DFT results

| compound | symmetry | case | theory | remark | result |
|---|---|---|---|---|---|
| CoRuSi2 | P4mm, #99 | - | PBE | - | mean atomic volume 12.4 A^3/atom |
| B2 TiFe | - | - | EAM (force field) | without LO-TO splitting | ω_max(Γ) 267 1/cm |
| PtCuAl4 | P4/mmm | - | PET-MAD-S 1.6 (machine-learned potential) | - | polycrystalline shear modulus in the Voigt-Reuss-Hill approximation 52.01 GPa; Young's modulus (Voigt–Reuss–Hill average) 136.4 GPa; single-crystal elastic constant C11 224.0 GPa; single-crystal elastic constant C12 41.63 GPa; single-crystal elastic constant C13 89.54 GPa; single-crystal elastic constant C33 196.6 GPa |
| Cu3Ga | Pmmm | - | PBE | - | DOS within ~0.2 eV of EF 0.295 states/eV per atom; ⟨vF⟩ 9.986 10⁵ m/s |
| LaTaO4 | Cmc21 | +3.6% biaxial strain in the (001) plane, other dimensions held | PET-OMAD-S+D3(BJ) (machine-learned potential) | doubtful | ΔE vs. the undeformed cell 25.82 meV/atom; mean in-plane stress (negative in compression) 5.172 GPa |
| In3P2As | Imm2, #44 | - | GW (G0W0@PBE) | - | calculated direct band gap 0.815 eV |
| ScGaAl2N4 | P-42m, #111 | [001], [100] shear strain component = +1.5% | PBE | doubtful | reciprocal of the direction-averaged inverse hole effective mass 2.316 m_e |
| BiSb3Se3Te3 | R3m, #160 | - | PBE+D3 | - | mean atomic volume 30.7 A^3/atom |